{"formula": "RbKCd2Cl4Br2", "sg": "I4/mmm, tetragonal", "xc": "DFT-LDA", "remark": "doubtful: the cell and its end members may not have kept one structure", "alloy formation enthalpy from the P4/mmm parent compounds KCdCl2Br and RbCdCl2Br [meV/atom]": 0.114}